First-principles data

[BEEF-vdW on rescaled rev-vdW-DF2 geometries] B in place of one Si atom in the top plane of the Si-terminated CoSi2(111) surface (remark: the same calculation in rev-vdW-DF2 missed its lab check on pure metals; the thin clean slab is slightly more stable with its upper planes slid): ΔE_sub (B from BH3(g) − 3/2 H2(g), Si to Si(s)) = 0.32 eV
[RPBE on rescaled rev-vdW-DF2 geometries] P_Cu in the outermost atomic layer of Cu(100) (remark: the same calculation in rev-vdW-DF2 missed its lab check on pure metals): ΔE_sub (P from PH3(g) − 3/2 H2(g), Cu to Cu(s)) = -0.37 eV, impurity segregation energy, E(this site) − E(same site type 5.4 Å deep) = -0.65 eV
[RPBE on rescaled rev-vdW-DF2 geometries] one magnesium atom incorporated on the aluminum sublattice of RhAl at 4.3 Å below the Al/Rh-terminated (110) face (remark: the same calculation in rev-vdW-DF2 missed its lab check on pure metals): substitutional formation energy E_form (Mg supplied by solid magnesium, Al removed to solid aluminum) = 0.79 eV
[RPBE on rescaled rev-vdW-DF2 geometries] Ti substituting for one Ta atom at a depth of 1.3 Å in Al-terminated Al3Ta(110) (remark: the same calculation in rev-vdW-DF2 missed its lab check on pure metals): substitutional formation energy E_form (Ti supplied by solid titanium, Ta removed to solid tantalum) = -0.36 eV, impurity segregation energy, E(this site) − E(same site type 4.0 Å deep) = -0.07 eV
[rev-vdW-DF2] substitutional Zr impurity at a lattice site 2.1 Å beneath the (110) surface of Mo (remark: this method missed its lab check on pure metals): substitutional formation energy E_form (Zr supplied by solid zirconium, Mo removed to solid molybdenum) = -0.18 eV, impurity segregation energy, E(this site) − E(same site type 4.4 Å deep) = 0.07 eV
[rev-vdW-DF2] one N atom replacing one Si atom 1.9 Å under the Si-terminated (10-12) face of TaSi2, nitrogen relaxes away from the ideal site (remark: this method missed its lab check on pure metals): ΔE_sub (N from NH3(g) − 3/2 H2(g), Si to Si(s)) = 1.98 eV, impurity segregation energy, E(this site) − E(same site type 4.2 Å deep) = -0.93 eV
[r²SCAN+rVV10 on rescaled rev-vdW-DF2 geometries] fluorine replacing one molybdenum atom 2.4 Å beneath the silicon-terminated (10-11) face of hexagonal MoSi2, fluorine relaxes away from the ideal site (remark: the same calculation in rev-vdW-DF2 missed its lab check on pure metals; metastable, as the impurity lies over 1 eV lower away from the site): E_sub (F from HF(g) − ½H2(g), Mo to Mo(s)) = 3.08 eV, impurity segregation energy, E(this site) − E(same site type 4.6 Å deep) = -0.75 eV
[r²SCAN+rVV10 on rescaled rev-vdW-DF2 geometries] one titanium atom incorporated on the cobalt sublattice of CoSi at 3.0 Å below the Co/Si-terminated (100) face (remark: the same calculation in rev-vdW-DF2 missed its lab check on pure metals; the slab may have a lower magnetic state; the clean slab may be magnetic): Ti-for-Co substitutional energy E_subst (reference states: pure solid Ti, pure ferromagnetic solid Co) = 0.87 eV
[r²SCAN+rVV10 on rescaled rev-vdW-DF2 geometries] γ-TiAl(110) slab with one N-for-Al substitution 2.7 Å from its Al-terminated surface, (hkl) based on the 4-atom cell, N displaced from the site after relaxation (remark: the same calculation in rev-vdW-DF2 missed its lab check on pure metals; the slab may have a lower magnetic state; metastable, as a structure with a displaced host atom lies lower): ΔE_sub (N from NH3(g) − 3/2 H2(g), Al to Al(s)) = 0.84 eV, impurity segregation energy, E(this site) − E(same site type 5.5 Å deep) = -0.13 eV
[RPBE on rescaled rev-vdW-DF2 geometries] Si-terminated MnP-type RhSi(011) with one Si atom replaced by B at a depth of 1.4 Å, lattice parameters b < a < c (remark: the same calculation in rev-vdW-DF2 missed its lab check on pure metals): ΔE_sub (B from BH3(g) − 3/2 H2(g), Si to Si(s)) = 0.92 eV, impurity segregation energy, E(this site) − E(same site type 4.2 Å deep) = -0.14 eV
[RPBE on rescaled rev-vdW-DF2 geometries] Br_Ti in TiSi2(111) (C54 phase, Si-terminated, site depth 4.7 Å), cell edges a₀ < b₀ < c₀, Br sits off the site in the optimized structure (remark: the same calculation in rev-vdW-DF2 missed its lab check on pure metals; the clean surface is partly reconstructed): E_sub (Br from HBr(g) − ½H2(g), Ti to Ti(s)) = 6.47 eV
[rev-vdW-DF2] one B atom filling a single Ti vacancy 5.1 Å beneath the Si/Ti-terminated (0001) facet of Ti5Si3, boron relaxes away from the ideal site (remark: this method missed its lab check on pure metals): ΔE_sub (B from BH3(g) − 3/2 H2(g), Ti to Ti(s)) = 1.96 eV
[r²SCAN+rVV10 on rescaled rev-vdW-DF2 geometries] Pt in place of one Si atom 1.9 Å below the Si-terminated NbSi2(10-12) surface (remark: the same calculation in rev-vdW-DF2 missed its lab check on pure metals): substitutional formation energy E_form (Pt supplied by solid platinum, Si removed to solid silicon) = 0.78 eV, impurity segregation energy, E(this site) − E(same site type 4.1 Å deep) = -0.43 eV
[BEEF-vdW on rescaled rev-vdW-DF2 geometries] I in place of one Ru atom 4.6 Å below the Ru(10-10) surface (remark: the same calculation in rev-vdW-DF2 missed its lab check on pure metals): E_sub (I from HI(g) − ½H2(g), Ru to Ru(s)) = 3.73 eV
[BEEF-vdW on rescaled rev-vdW-DF2 geometries] one Ti atom replacing one Si atom 1.5 Å under the Si-terminated (011) face of IrSi, lattice parameters b < a < c (remark: the same calculation in rev-vdW-DF2 missed its lab check on pure metals; a whole plane shifted sideways, so it may depend on the slab's size): substitutional formation energy E_form (Ti supplied by solid titanium, Si removed to solid silicon) = 0.44 eV
[BEEF-vdW on rescaled rev-vdW-DF2 geometries] As in place of one Ni atom 0.7 Å below the Ni-terminated δ-Ni2Si(100) surface, axes b < a < c, As relaxes off the site (remark: the same calculation in rev-vdW-DF2 missed its lab check on pure metals; the clean slab may be magnetic): E_f(As_Ni) vs. AsH3(g) − 3/2 H2(g) and FM solid Ni = -0.53 eV
[RPBE on rescaled rev-vdW-DF2 geometries] Co in place of one Ir atom in the top plane of the Ir(100) surface (remark: the same calculation in rev-vdW-DF2 missed its lab check on pure metals; the real surface reconstructs, unlike this one): energy of substituting an atom from ferromagnetic solid cobalt for iridium, with the removed atom going to solid iridium = 0.02 eV, impurity segregation energy, E(this site) − E(same site type 3.8 Å deep) = -0.12 eV
[RPBE on rescaled rev-vdW-DF2 geometries] one Cl atom replacing one Al atom 2.9 Å under the Al-terminated (100) face of NiAl (remark: the same calculation in rev-vdW-DF2 missed its lab check on pure metals; the clean slab may be magnetic; run without spin, though it may be magnetic): E_sub (Cl from HCl(g) − ½H2(g), Al to Al(s)) = 4.48 eV
[rev-vdW-DF2] O in place of one Nb atom in the top plane of the Nb(110) surface, O relaxes off the site (remark: this method missed its lab check on pure metals; metastable, as the impurity lies lower away from the site): substitution energy ΔE_sub (O reservoir: H2O gas minus H2, Nb reservoir: solid Nb) = -1.07 eV, impurity segregation energy, E(this site) − E(same site type 4.6 Å deep) = -1.33 eV
[RPBE on rescaled rev-vdW-DF2 geometries] substitutional Ni impurity at a lattice site 4.5 Å beneath the (111) surface of Pd (remark: the same calculation in rev-vdW-DF2 missed its lab check on pure metals; magnetic, but relaxed without spin): energy of substituting an atom from ferromagnetic solid nickel for palladium, with the removed atom going to solid palladium = 0.13 eV
[r²SCAN+rVV10 on rescaled rev-vdW-DF2 geometries] S_W defect 3.1 Å beneath the Si-terminated surface of tetragonal WSi2(112), sulfur relaxes away from the ideal site (remark: the same calculation in rev-vdW-DF2 missed its lab check on pure metals): substitution energy ΔE_sub (S reservoir: H2S gas minus H2, W reservoir: solid W) = 3.79 eV, impurity segregation energy, E(this site) − E(same site type 5.1 Å deep) = -0.95 eV
[BEEF-vdW on rescaled rev-vdW-DF2 geometries] substitutional Ni impurity at a lattice site 4.3 Å beneath the (111) surface of Rh (remark: the same calculation in rev-vdW-DF2 missed its lab check on pure metals): energy of substituting an atom from ferromagnetic solid nickel for rhodium, with the removed atom going to solid rhodium = 0.27 eV
[RPBE on rescaled rev-vdW-DF2 geometries] Hf in place of one Al atom in the top plane of the Al-terminated θ-CuAl2(001) surface (remark: the same calculation in rev-vdW-DF2 missed its lab check on pure metals; run without spin, though it may be magnetic): substitutional formation energy E_form (Hf supplied by solid hafnium, Al removed to solid aluminum) = 0.20 eV, impurity segregation energy, E(this site) − E(same site type 4.7 Å deep) = 0.51 eV
[RPBE on rescaled rev-vdW-DF2 geometries] one Ge atom replacing one Al atom 5.8 Å under the Al-terminated (100) face of RuAl (remark: the same calculation in rev-vdW-DF2 missed its lab check on pure metals): substitutional formation energy E_form (Ge supplied by solid germanium, Al removed to solid aluminum) = 0.56 eV
[r²SCAN+rVV10 on rescaled rev-vdW-DF2 geometries] copper incorporated substitutionally at one lattice site 5.2 Å into ferromagnetic nickel from its (100) surface (remark: the same calculation in rev-vdW-DF2 missed its lab check on pure metals): Cu-for-Ni substitutional energy E_subst (reference states: pure solid Cu, pure ferromagnetic solid Ni) = 0.20 eV
[r²SCAN+rVV10 on rescaled rev-vdW-DF2 geometries] single Ge-for-Ta substitution 3.3 Å deep in the N-terminated ε-TaN(10-11) slab (remark: the same calculation in rev-vdW-DF2 missed its lab check on pure metals): substitutional formation energy E_form (Ge supplied by solid germanium, Ta removed to solid tantalum) = 4.34 eV
[r²SCAN+rVV10 on rescaled rev-vdW-DF2 geometries] Cl in place of one N atom 4.3 Å below the TiN(100) surface (remark: the same calculation in rev-vdW-DF2 missed its lab check on pure metals): substitution energy (Cl taken from gaseous HCl minus ½ H2, N returned to gaseous NH3 minus 3/2 H2) = 4.68 eV
[r2SCAN meta-GGA] Pd at an Ta site in a-Ta50Si20N30, averaged over sites (remark: not checked against measurements; a learned potential made the glass): substitution energy relative to bulk Pd and bulk Ta = 1.09 eV
[RPBE on rescaled rev-vdW-DF2 geometries] one F atom filling a single Ir vacancy 0.3 Å beneath the Al/Ir-terminated (110) facet of IrAl, fluorine relaxes away from the ideal site (remark: the same calculation in rev-vdW-DF2 missed its lab check on pure metals): E_sub (F from HF(g) − ½H2(g), Ir to Ir(s)) = 0.27 eV, impurity segregation energy, E(this site) − E(same site type 4.4 Å deep) = -2.82 eV
[rev-vdW-DF2] W in place of one Si atom in the top plane of the Ru/Si-terminated CsCl-type RuSi(110) surface (remark: this method missed its lab check on pure metals): substitutional formation energy E_form (W supplied by solid tungsten, Si removed to solid silicon) = 2.04 eV, impurity segregation energy, E(this site) − E(same site type 4.2 Å deep) = -0.03 eV
[PBEsol on r²SCAN geometries] Mo on Ti's site in amorphous Ti38B25N37, mean over sites (remark: not checked against measurements; a learned potential made the glass): substitution energy relative to bulk Mo and bulk Ti = 2.02 eV
[rev-vdW-DF2] one N atom replacing one Si atom 5.6 Å under the Si-terminated (021) face of ZrSi2, axes c < a < b (remark: this method missed its lab check on pure metals): ΔE_sub (N from NH3(g) − 3/2 H2(g), Si to Si(s)) = 2.26 eV